Formula, Space group, System, Functional, Remark, Result
cubic yttria, "Ia-3, cubic", "Zn incorporated on the Y sublattice, charge -2, spin 1/2, on the Y site with 6 O at a mean 2.28 Å, about C1 symmetry", r2SCAN on HSE06 geometries, this charge is never the stable one, total spin population on the O atoms 0.39 electrons; total spin population on the Y atoms 0.27 electrons; total spin population on the Zn atoms 0.34 electrons
silicon, -, "Te on a lattice site adjacent to interstitial O, charge +1, spin 1/2, about Cs symmetry", HSE06, probably depends on the cell's size, total spin population on the O atoms 0.00 electrons; total spin population on the Si atoms 0.98 electrons; total spin population on the Te atoms 0.02 electrons
α-quartz silica, -, "S incorporated on the O sublattice adjacent to an O self-interstitial, charge +1, spin 1/2, about C1 symmetry", r2SCAN on HSE06 geometries, -, total spin population on the O atoms 0.34 electrons; total spin population on the S atoms 0.66 electrons; total spin population on the Si atoms 0.00 electrons
baddeleyite (zirconium dioxide), -, "Os incorporated on the Zr sublattice, charge -3, spin 1/2, about C1 symmetry", r2SCAN on HSE06 geometries, this charge is never the stable one, total spin population on the O atoms 0.17 electrons; total spin population on the Os atoms 0.88 electrons; total spin population on the Zr atoms -0.05 electrons
anatase titanium dioxide, "I4_1/amd, tetragonal", "vanadium incorporated on the Ti sublattice, charge +2, spin 1/2, about C1 symmetry", DD-PBE0 on HSE06 geometries, "a lower, rearranged state exists", total spin population on the O atoms 1.07 electrons; total spin population on the Ti atoms -0.04 electrons; total spin population on the V atoms -0.03 electrons